Calculated properties

According to WC, rubidium gold iodide (Rb3AuI2) (space group I4/mmm) has a mean electron mass of 0.60 m_e.

At the N12 level, thallium manganese tin sulfide (Tl2MnSnS4) (space group I-42m) shows an energy of formation of -0.32 eV/atom.

According to PBEsol, barium iron copper oxide (Ba4FeCuO6) (space group C2/m) (remark: doubtful) has a hole mass (harmonic mean over directions) of 1.545 m_e.

At the HSE06 level, Li2RbSbBr6 (space group R-3) (-0.8% biaxial strain in the (0001) plane) shows a volume of 34.6 Å³/atom.

According to SCAN0, Cs2TlCl3 (space group Immm) (-0.75% biaxial strain in the (001) plane) has a calculated band gap of 5.95 eV.

According to Stillinger-Weber (force field), Cd2STe (space group P3m1) has a volume of 29.1 Å³/atom.

At the HSE06 level, cadmium tin zinc telluride (CdSnZn2Te4) (space group I-4) (-0.75% uniaxial strain along [001]) shows a volume of 34.3 Å³/atom.

According to r2SCAN, Sn2BeMgP2As2 (space group P1) has a volume of 23.5 Å³/atom.

According to PBEsol, CuCNTe (space group P63mc) has an elastic constant C13 of 24.80 GPa, an elastic constant C33 of 157.1 GPa, an elastic constant C44 of 7.57 GPa, a Poisson's ratio (Hill average) of 0.350, a longitudinal speed of sound in a polycrystal of 3.950 km/s and a transverse speed of sound in a polycrystal of 1.899 km/s.

At the HSE06 level, TiIn4N5 (space group I-4m2) shows an energy of formation of -0.18 eV/atom.

At the WC level, the Rh-Li-Ga compound RhLi2Ga (space group P4/mmm) shows a density of states within about 0.2 eV of the Fermi level of 0.374 states/eV per atom and a mean Fermi velocity of 5.708 10⁵ m/s.

According to HSE12, the Sc-Ti-Cu-Ga compound ScTiCuGa (space group P4mm) has a density of states within about 0.2 eV of the Fermi level of 0.467 states/eV per atom and a mean Fermi velocity of 3.434 10⁵ m/s.